quartz (silicon(IV) oxide) (P3_221, No. 154), zinc on the silicon site, in its lowest form at each charge / HSEsol (remark: depends on the cell's size; not checked against measurements) / relaxation volume (charge 0): 24.7 Å³ / slope of the formation energy with tensile biaxial strain in the (001) plane (charge 0): -135 meV/% / slope of the formation energy with tensile strain under uniaxial stress along [100] (charge 0, minimum over orientations): -115 meV/% / slope of the formation energy with tensile strain under uniaxial stress along [100] (charge 0, maximum over orientations): 4 meV/%
Si(100)-(2×1), with one H on each dimer atom, etch step (*Si)2(*SiH)SiH + H2O(g) + NH3(g) → (*Si)2(*SiH)Si(OH) + H2(g) + NH3(g) (H2O replacing H, with NH3 as the proton's relay), 1.18 nm² cell / ωB97M-V//r2SCAN+rVV10 (remark: not checked against measurements) / co-adsorption energy of both molecules before reaction (negative if bound): -0.70 eV / reaction energy (from the separated reactants to the separated products): -0.53 eV / reaction energy (from the separated reactants to the adsorbed products, before desorption): -1.00 eV / desorption energy of both gaseous products: 0.47 eV
clean monoclinic HfO2(001) surface, O atom (in O2; bonded to O, and to 2 Hf of the surface; O-O 1.40 Å, O-surface Hf 2.19 to 2.30 Å) of reacted O3 (split into O2 (on Hf) and O (on Hf and O)), coverage 0.95 per nm² / r2SCAN ΔSCF on r2SCAN+rVV10 geometries (remark: not checked against measurements; the surface is metastable, as it has a lower form; other products may be lower; less sure, as electrons probably drifted into a level that the hole pulls down) / core-level O 1s binding-energy shift (relative to O bonded to O in gaseous O3): -3.43 eV / final-state (screening) part of the O 1s shift (relative to O bonded to O in gaseous O3): -3.12 eV
bare (110) face of RuAl, surface Al atom (bonded to 6 Ru and 2 Al, and to O of the adsorbate; level with the adsorbate-free surface's top heavy atom; one of 2 alike) beside reacted H2O2 (split into 2 × OH (on Al and Ru)), coverage 1.00 per nm² / r2SCAN+rVV10 (remark: other products may be lower) / shortest bond length Al-Ru: 2.48 Å / longest bond length Al-Ru: 2.84 Å / shortest bond length Al-Al: 2.82 Å / longest bond length Al-Al: 2.94 Å / bond length Al-O (to the adsorbate): 1.83 Å
Al/V-codoped ZrO2 in the antipolar Pbca phase, 9.38 cation% Al and 9.38 cation% V, stress-free, one quasi-random Zr26Al3V3O64 cell / r2SCAN+rVV10 / effective coordination number of O: 3.0 / mean bond length of O: 2.066 Å
clean tungsten (110) surface, inhibitor layer of pentanenitrile (bound by BuCN → C5H8N* + ½ H2), 1.48 nm² cell, 0.7 molecules per nm² / r2SCAN+rVV10 / work function: 4.23 eV
SiCl4 on the Ni/Si-terminated (111) surface of NiSi / rev-vdW-DF2 (remark: this method missed its lab check) / adsorption energy (negative if bound): -0.41 eV / formation energy (against HCl(g), SiH4(g) and H2(g)): -3.56 eV
an extra Sn atom in amorphous SiO2, charge +1, mean over cells' lowest sites / r2SCAN (remark: a learned potential made the glass) / Bader charge of Sn: 0.87 e / net spin moment: 1 μB
nitrogen at the coincidence-lattice interface of copper (111) with the (0001) face of β-phase Si3N4, one solute atom per 0.50 nm², matched at 9:1 surface cells, rotated by 0°, Si3N4 strained by -0.3% and -0.3% / PBEsol (remark: not checked against measurements; an idealized interface, with no sites tried inside the Si3N4) / segregation energy from an interstitial site in bulk Cu (negative if bound) (most stable site): -1.73 eV
TiN(111) with θ(O) = 1 at the next N sites and θ(H) = 1/3 on top of the O, reaction SiMe2(NMe2)2 → SiC6H18N2(H)* (in which the surface's O-H bond parts, with what it took from the surface in brackets; SiMe2(NMe2)2 = bis(dimethylamino)dimethylsilane), 0.93 nm² cell / optB88-vdW//r2SCAN+rVV10 (remark: not checked against measurements) / reaction energy (from the separated reactants to the adsorbed products): -1.39 eV
Ti-doped polar orthorhombic HfO2 (Pca2₁) with Ti on 12.5% of cation sites, (111) film at -2% biaxial strain, one quasi-random Hf28Ti4O64 cell / r2SCAN+rVV10 (remark: not checked against measurements) / mean static permittivity (at fixed strain): 22.9 / static permittivity normal to the film (at fixed strain): 24.8 / mean optical permittivity: 5.03 / static permittivity along the long axis a (at fixed strain): 20.5 / static permittivity along b (at fixed strain): 24.6 / static permittivity along the polar axis c (at fixed strain): 23.6
an isolated pair of neutral Ca and Pt atoms, lowest electronic state found, spin-unrestricted / scalar-relativistic r2SCAN / expectation value of S² (1.3 Å apart): 0.00 / expectation value of S² (1.4 Å apart): 0.00 / expectation value of S² (1.5 Å apart): 0.00 / expectation value of S² (1.6 Å apart): 0.00 / expectation value of S² (1.8 Å apart): 0.00 / expectation value of S² (2 Å apart): 0.00
CH3NCH on Si-terminated C54-TiSi2(111) / rev-vdW-DF2 / shortest bond from adsorbate C to surface Si: 1.81 Å / shortest bond from adsorbate C to surface Ti: 2.33 Å / shortest bond from adsorbate N to surface Si: 1.85 Å / shortest bond from adsorbate N to surface Ti: 2.30 Å / C-H bond length within the adsorbate: 1.10 Å / longest C-N bond length within the adsorbate: 1.47 Å
amorphous In-Ga oxide (In:Ga = 1:2), O atom (bonded to 1 In and 2 Ga; 3.05 Å from the defect) at interstitial H (charge -1; as a hydroxyl; nearest metals Ga at 2.3 Å, Ga at 2.6 Å, Ga at 2.7 Å, In at 2.8 Å and Ga at 3.1 Å) / HSE06 on r2SCAN geometries (remark: such values missed their lab check; a learned potential made the glass; metals trap two of the electrons, and in HSE06 such forms are almost never as stable as charge +1; includes a lasting rearrangement of the glass) / quadrupole coupling C_Q of ¹⁷O: 5.44 MHz
gaseous SnEt3Cl, name: chlorotriethyltin / ωB97M-V without VV10//ωB97X-D3(BJ) (remark: not checked against measurements) / mean static electronic polarizability: 19.2 Å³
amorphous oxide of In and Ga in the atomic ratio 1:5, 12 O atoms (those within 4 Å of the defect) at an O vacancy (charge +2; the missing O was bonded to 4 Ga; nearest metals Ga at 2.2 Å, Ga at 2.2 Å, Ga at 2.5 Å, Ga at 2.7 Å and Ga at 3.5 Å) / r2SCAN (remark: not checked against measurements; a learned potential made the glass; without the cell's charged background, about 0.2 eV higher per unit of positive charge) / mean initial-state O 1s binding-energy shift (relative to the same atoms without the defect): 0.17 eV
gaseous bis(cyclopentadienyl)dimethylhafnium (HfCp2Me2), Hf atom (bonded to 12 C), isolated molecule / PBEsol ΔSCF on r2SCAN+rVV10 geometries (remark: its lab check passed, but lacked some of these elements; less sure for a transition metal in a compound) / core-level Hf 4f7/2 binding-energy shift (relative to Hf bonded to 4 Cl in gaseous HfCl4): -3.10 eV
a-InGaZnO4, H atom (of a hydroxyl; nearest O at 0.980 and 1.81 Å; its O has Zn at 1.96 Å (which has 4 O), Ga at 2.01 Å (4 O)) at interstitial H (charge -1; as a hydroxyl; nearest metals Ga at 2.6 Å, Zn at 2.6 Å, Zn at 2.7 Å, In at 3.0 Å and Ga at 3.2 Å) / HSE06 on r2SCAN geometries (remark: such values missed their lab check, which had only other elements; a learned potential made the glass; it may ionize in a larger cell; metals trap two of the electrons, and in HSE06 such forms are almost never as stable as charge +1; includes a lasting rearrangement of the glass) / quadrupole coupling C_Q of ²H: 0.246 MHz / field-gradient asymmetry η: 0.07
one Ru atom on a free-standing octahedral (1T) PtSe2 monolayer missing one Se atom from the upper face and a nearest Se atom from the lower face / HSE06+rVV10 on r2SCAN+rVV10 geometries (remark: the same calculation in r2SCAN+rVV10 missed its lab check) / energy relative to the free atom (at the transition state for passing through): -3.46 eV / energy relative to an adatom on the pristine sheet (at the transition state for passing through): -0.92 eV
initially pristine α-Al2O3(0001) with HCl adsorbed at 15.3 nm⁻², removal of one surface atom as AlCl3(g), 1.37 nm² cell / rev-vdW-DF2//r2SCAN+rVV10 (remark: not checked against measurements; a rebuilt layer, which a real surface needn't reach; an upper bound) / removal energy (at the easiest site found, with any ligands taken from the surface): 0.82 eV
short-circuited metal-ferroelectric-metal capacitor of P4mm BaTiO3(001) with RuO2-terminated SrRuO3(001) as the metal, 17 cation planes thick, ending in BaO, cubic perovskite SrRuO3 strained to fit the film, abrupt single-domain model, with La in place of all the outermost cations at its top interface, polarized away from the top interface, at the interface that the polarization points toward / r2SCAN+rVV10 (remark: not checked against measurements) / areal density of contacts from the film's O to the electrode's Ru: 6.4 per nm² / shortest length of contacts from the film's O to the electrode's Ru: 2.08 Å / mean length of contacts from the film's O to the electrode's Ru: 2.08 Å / areal density of contacts from the film's Ba to the electrode's O: 25.4 per nm² / shortest length of contacts from the film's Ba to the electrode's O: 2.78 Å / mean length of contacts from the film's Ba to the electrode's O: 2.78 Å
CsCl-type NiAl bicrystal with Ni-for-Al substitution at its Σ5 (210)[001] symmetric tilt boundary, 2.73 solute atoms per nm² / PBEsol + Landauer transport (remark: the same calculation in r2SCAN missed its lab check on pure metals' clean boundaries; may not be converged) / specific resistance added to the clean boundary's: 0.179 fΩ m² / specific resistance: 0.962 fΩ m² / mean electron reflection probability: 49.6 % / Landauer conductance per area: 0.5155 ×10¹⁵ S/m²
gas-phase abstraction pathway from In(CH3)3 + Cl to In(CH2)(CH3)2 + HCl / transition-state theory with Eckart tunneling on CCSD(T)//ωB97X-D3(BJ) (remark: this method's rates of abstraction were about tenfold off measurements; overstated, as the saddle lies below the reactants; the pair may be trapped as a complex; its basis overbinds saddles with such heavy atoms, so the barrier is probably too low) / log10 of the rate constant in cm³ molecule⁻¹ s⁻¹ (100 °C, high-pressure limit): -9.4 / log10 of the rate constant in cm³ molecule⁻¹ s⁻¹ (200 °C, high-pressure limit): -9.6 / log10 of the rate constant in cm³ molecule⁻¹ s⁻¹ (300 °C, high-pressure limit): -9.9 / log10 of the rate constant in cm³ molecule⁻¹ s⁻¹ (400 °C, high-pressure limit): -10.1
tetragonal P42/nmc Hf0.5Zr0.5O2 with Sc and Ta substituting 3.12% and 3.12% of the cations, respectively, stress-free, one quasi-random Hf15Zr15ScTaO64 cell / r2SCAN+rVV10 (remark: not checked against measurements) / calculated band gap (counting any defect levels): 4.44 eV
hcp Ru(10-11) with one adsorbed F atom per cell, cut with its top layer 0.34 Å above the next, 105 Å² surface cell / PBEsol + Boltzmann transport (remark: the same calculation in r2SCAN missed its lab check) / diffuseness 1 - p of electron scattering (share of drift momentum lost, 0 if specular): 0.614 / added resistivity times thickness per surface of a thick film (averaged over current directions): 5.56 μΩ cm nm / added resistivity times thickness per surface of a thick film (current along [1-210]): 5.16 μΩ cm nm / added resistivity times thickness per surface of a thick film (current along [10-1-2]): 5.96 μΩ cm nm / diffuse-scattering cross-section per defect: 10.0 Å² / rise in resistivity times thickness over the clean surface's, scaled to one defect per nm²: 0.91 μΩ cm nm
wurtzite ZnO doped with 66.7% Mg on the cation sites, stress-free, one quasi-random Mg32Zn16O48 cell / LDA (remark: the same calculation in r2SCAN+rVV10 missed its lab check) / optical permittivity perpendicular to c: 3.42 / optical permittivity along c: 3.50
zinc-blende carborundum, lithium on the carbon site, in the growth that favours it most, with chemical potentials relative to the elements of -0.42 eV for Li and -0.59 eV for C / r2SCAN with HSE06 band edges (remark: not checked against measurements) / formation energy with Fermi level at valence band top (charge +2): 2.50 eV / formation energy with Fermi level at valence band top (charge +1): 4.14 eV / formation energy with Fermi level at valence band top (charge -1): 8.74 eV
zinc-blende indium monoarsenide (F-43m, No. 216), beryllium on the indium site, charge -1, no free-carrier scattering, 1e20 defects/cm³ / PBEsol (partly with r2SCAN force constants) + T-matrix and Boltzmann transport (remark: the same calculation in r2SCAN missed its lab check on dopants that give free carriers; the defect's scattering is probably a little low; the host's gap nearly or wholly closes in this functional) / lattice thermal conductivity at 300 K (free paths limited by boundaries to 20 nm): 2.57 W/(m K) / lattice thermal conductivity at 300 K (free paths limited by boundaries to 100 nm): 5.05 W/(m K) / lattice thermal conductivity at 300 K (free paths limited by boundaries to 1000 nm): 9.56 W/(m K)
periodic bulk crystal of ZnF2 (P42/mnm), etch reaction ZnF2(s) + H(Me2amd)(g) → ZnF(Me2amd)(g) + HF(g) (Me2amd = N,N'-dimethylacetamidinate) / HSE06-D3(BJ)//r2SCAN+rVV10 (remark: only r2SCAN+rVV10 has a lab check's verdict) / overall reaction energy per atom removed: 2.39 eV
one cobalt atom on free-standing graphene with a six-atom hole (one ring) whose 6 rim atoms are replaced by oxygen / HSE06+rVV10 on r2SCAN+rVV10 geometries (remark: the same calculation in r2SCAN+rVV10 missed its lab check) / binding energy (at its deepest site, against the free atom, positive if bound): 0.73 eV / energy relative to the free atom (at the transition state for passing through): 0.68 eV / energy relative to an adatom on the pristine sheet (at its deepest site): -0.45 eV / energy relative to an adatom on the pristine sheet (at the transition state for passing through): 0.95 eV
gas-phase dissociation Ga(hfac)⁻ → Ga⁻ + hfac, hfac: hexafluoroacetylacetonato / ωB97M-V//ωB97X-D3(BJ) (remark: not checked against measurements; an atom's spin-orbit lowering may be too small) / dissociation energy at 0 K: 6.19 eV
Al_i in amorphous Na2Si2O5, charge +1, Fermi level at mid-gap, mean over cells' lowest sites / DD-PBE0 on r2SCAN geometries (remark: not checked against measurements; a learned potential made the glass; charge or spin leaves the guest in some cells; an electronic state is unsure; this method may prefer other sites) / solution energy (against a free Al atom): -4.83 eV